DFT results

As2Co4Hf (Pmn21) by GGA-PBE => ΔE_f -0.39 eV per atom
AgCoSr2 (P4/mmm) by PET-OMat-S (machine-learned potential) => ΔE_f 0.19 eV per atom
HfO2 (P42/nmc) by GGA-PBE (remark: doubtful: it includes the strain energy of another functional's geometry) => ΔE_f -3.57 eV per atom; vs experiment: HfO2 (monoclinic, P21/c): formation enthalpy = -1144.7 kJ/mol, or -3.9547 eV/atom (298 K)
ordered Sn0.5Ge1.5Pb (I-4m2) by LDA (remark: doubtful: it includes the strain energy of another functional's geometry) => ΔE_f 0.19 eV per atom
InAlN2 (Cm) by GGA-PBEsol => ΔE_f -0.66 eV per atom
ordered Zr0.2Ti0.8N (R-3m) by AM05 (remark: doubtful: it includes the strain energy of another functional's geometry) => ΔE_f -2.03 eV per atom
AlP2Sb (R3m) by PBE+SOC (remark: doubtful: it includes the strain energy of another functional's geometry) => ΔE_f -0.08 eV per atom
Co3GeSi2Ti3 (P-62m) by GGA-PBE => ΔE_f -0.71 eV per atom
AsGa3P2 (P3m1) by SevenNet-l3i5 (machine-learned potential) => ΔE_f -0.39 eV per atom
manganese disilicide (I4/mcm) by PET-OMat-S (machine-learned potential) => ΔE_f -0.22 eV per atom
BaO6PbSrZr (F-43m) by GGA-PBE (remark: doubtful: it includes the strain energy of another functional's geometry) => ΔE_f -2.49 eV per atom
MgGd2Al3 (P63/mmc) by PBE+U => ΔE_f -0.39 eV per atom
ordered In0.5Al1.5O3 (Cm) by GGA-PBE => ΔE_f -2.57 eV per atom
cubic perovskite potassium iron(II) fluoride by LDA => ΔE_f -2.59 eV per atom
Au2CuSn (P-6m2) by r²SCAN => ΔE_f 0.05 eV per atom
ordered HfSnS1.5Se2.5, free-standing 2D crystal by GGA-PBEsol => ΔE_f -0.89 eV per atom
Ag5In3O4 (C2/m) by r²SCAN (remark: doubtful: it includes the strain energy of another functional's geometry) => ΔE_f -0.32 eV per atom
Na6Sb2Zn (C2/m) by GGA-PBEsol => ΔE_f -0.25 eV per atom
C2NbTi (R-3m) by MACE-MPA-0 (machine-learned potential) => ΔE_f -0.74 eV per atom
ordered Zr0.25Ti0.75O2 (P1) by SevenNet-l3i5+D3(BJ) (machine-learned potential) => ΔE_f -3.12 eV per atom
Ba3HfO9Sn2 (P4/mmm) by LAK (remark: doubtful: it includes the strain energy of another functional's geometry) => ΔE_f -2.97 eV per atom
Co2MoTi (Fm-3m) by GGA-PBE => ΔE_f -0.09 eV per atom
LaSi2TaO8 (I-4m2) by rSCAN (remark: doubtful: it includes the strain energy of another functional's geometry) => ΔE_f -3.13 eV per atom
AlInO3 (R3c) by GGA-PBE (remark: doubtful: it includes the strain energy of another functional's geometry) => ΔE_f -2.19 eV per atom